Simulation summary

According to r2SCAN meta-GGA, Ir$_{2}$Co$_{3}$ [P$\bar{6}$m2, no. 187] has a D(E) averaged from about 0.4 eV below to about 0.4 eV above E$_{F}$ of 0.898 states/eV per atom, a degree of spin polarisation around E$_{F}$ of -26.94 % and a maximum site-projected spin moment of 2.057 μ_B.
At the r2SCAN meta-GGA level, a Hf$_{3}$Zr$_{2}$CN$_{4}$(110) slab [I4/mmm, no. 139] (6.8 Å slab) shows a workfunction of 2.3 eV.
At the BEEF-vdW level, Zr$_{5}$TiZn$_{6}$ [Cmmm, no. 65] (remark: doubtful: it includes the strain energy of another functional's geometry) shows an E$_{form}$ of -0.2 eV/atom.
According to r2SCAN meta-GGA, a Ti$_{2}$Nb$_{2}$CN$_{3}$(110) slab [P4mm, no. 99] (6.5 Å slab) has a surface energy σ of 1.4 J/m2.
According to PBEsol+D3(BJ), Ag$_{4}$Cl$_{2}$IBr [I$\bar{4}$, no. 82] (remark: doubtful: it relaxed to a cell whose proportions differ from the given one's by over 8%) has a m$_{e}$* of 0.22 mₑ.
At the r2SCAN meta-GGA level, Mo-site Sb in Ni$_{2}$Mo$_{3}$O$_{8}$ [P6$_{3}$mc, no. 186] (site fraction 1/6) shows an a of 5.979 Å, a unit-cell parameter c of 9.602 Å, an average bond length at the dopant site (6 nearest neighbors) of 2.000 Å and a ΔV$_{atom}$/V$_{atom}$ of 2.139 %.
At the HSE06 hybrid DFT level, NpO$_{2}$ [Fm$\bar{3}$m, no. 225] shows a maximum site-projected spin moment of 3.014 μ_B.
At the r2SCAN meta-GGA level, In-site Pb (site 1 of 2) in CdIn$_{2}$SnO$_{6}$ [R3, no. 146] (site fraction 1/6) shows a computed largest energy gap near the Fermi level of 0.883 eV and a computed E$_{LUMO}$ − E$_{HOMO}$ of 0.000 eV.
According to rev-vdW-DF2, Ga$_{2}$Ge$_{2}$TeS [P2/m, no. 10] (remark: doubtful: the gap is so narrow that the bands may be crossed or inverted) has a computed energy gap of 0.1 eV.
At the PBEsol+DMFT level, Hf$_{2}$VSnS$_{8}$ [P2/m, no. 10] shows a largest paramagnetic-state d-shell local moment at long times of 1.068 μ_B, a maximum short-time (τ = 0) d-shell moment of 1.863 μ_B and a quasiparticle mass enhancement of 2.482.
At the GGA-PBEsol level, In-site Cd (next to 1 In and 11 Pd) in Pd$_{13}$In$_{3}$ [Amm2, no. 38] (site fraction 1/6) shows a D(E) averaged from about 0.4 eV below to about 0.4 eV above E$_{F}$ of 0.881 states/eV per atom.
According to r2SCAN meta-GGA, an Y$_{2}$PtAs$_{2}$(11$\bar{2}$0) slab [P6$_{3}$mc, no. 186] (8.5 Å slab) (remark: doubtful) has a computed energy gap of 0.4 eV.
At the r2SCAN+rVV10 level, Pb-site Na (6-fold site) in Pb$_{3}$O$_{4}$ [P4$_{2}$/mbc, no. 135] (site fraction 1/12) shows a ΔE$_{sub}$ of 2.8 eV.
According to HSE06 hybrid DFT, a Co$_{3}$Ga(100) slab [I4/mmm, no. 139] (3.6 Å slab) (remark: doubtful: it includes the strain energy of another functional's geometry) has a surface energy σ of 1.6 J/m2.
According to GGA-PBEsol, Lu-site Ca in Lu$_{2}$Ti$_{2}$O$_{7}$ [C2/m, no. 12] (site fraction 1/6) (remark: doubtful: the moment doesn't fit the electron count, so bands are partly filled on this k-mesh) has a total magnetization of the cell of 0.624 μ_B and a maximum site-projected spin moment of 0.053 μ_B.
According to GGA-PBEsol, a neutral native Ta interstitial in Ta$_{3}$NbW$_{2}$C$_{3}$ [P3m1, no. 156] (36-site supercell, all Δμ = 0 relative to the elemental phases) has a defect formation energy of 8.8 eV.
At the GGA-PBEsol level, the (001) surface of PdIn4 [P4/nbm] (5.8 Å film) shows a surface energy σ of 0.5 J/m2.
According to PET-MAD-S 1.6+D3(BJ) (machine-learned potential), CsRbI$_{2}$Cl$_{12}$ [R$\bar{3}$m, no. 166] has a modulus of rigidity (Hill average) of 7.09 GPa, an isotropic Young's modulus in the Voigt–Reuss–Hill (VRH) scheme of 18.09 GPa, a single-crystal elastic constant C11 of 21.30 GPa, a single-crystal elastic constant C12 of 10.27 GPa, a single-crystal elastic constant C13 of 6.73 GPa and a single-crystal elastic constant C33 of 32.31 GPa.
According to r2SCAN meta-GGA, CaPdSnGe [Cmc2$_{1}$, no. 36] has a D(E) averaged from about 0.4 eV below to about 0.4 eV above E$_{F}$ of 0.328 states/eV per atom and a formation energy referenced to the Cmcm phases of CaPdSn$_{2}$ and CaPdGe$_{2}$ of 17.29 meV/atom.
At the HSE06 hybrid DFT level, SrGaSi [P$\bar{6}$m2, no. 187] shows a D(E) averaged from about 0.4 eV below to about 0.4 eV above E$_{F}$ of 0.300 states/eV per atom.
According to r2SCAN+SOC, a Mg$_{3}$RuPd$_{2}$Sn$_{3}$(10$\bar{1}$0) slab [P$\bar{6}$2m, no. 189] (13.1 Å slab) has a workfunction of 4.3 eV.
At the rVV10 level, In-site Si (site 5 of 5) in In$_{5}$Ga$_{3}$Se$_{8}$ [P3m1, no. 156] (site fraction 1/15) shows a ΔE$_{sub}$ of 1.4 eV.
According to r2SCAN meta-GGA, a neutral Sc interstitial in ScIn2S4 [Imma] (28-atom cell) has a D(E) averaged from about 0.4 eV below to about 0.4 eV above E$_{F}$ of 0.224 states/eV per atom.
According to r2SCAN meta-GGA, a neutral Si monovacancy in BaCu$_{2}$Si [R$\bar{3}$m, no. 166] (32-atom supercell) has a mean radial displacement of the defect's first coordination shell (positive outward) of 0.024 Å and a largest host-atom relaxation distance of 0.093 Å.